Calculated properties

B3LYP-D4/C-PCM with no outer waters run on [Cu(SO4)(OH)]²⁻(aq), linear, singlet, ligand bound by 1 sulfuryl O; ligand, in any protonation state: sulfate finished: bond length from Cu to the ligand's sulfuryl O = 1.880 Å, d(Cu–OH) = 1.846 Å
B3LYP-D4/C-PCM with no outer waters run on neutral complex [Cu(SO4)(H2O)5] in water, octahedral, doublet, ligand bound by 1 sulfuryl O; ligand, in any protonation state: sulfate finished: bond length from Cu to the ligand's sulfuryl O = 1.966 Å, distance from Cu to the nearest coordinated water oxygen = 2.033 Å, longest Cu–O(aqua) distance = 2.373 Å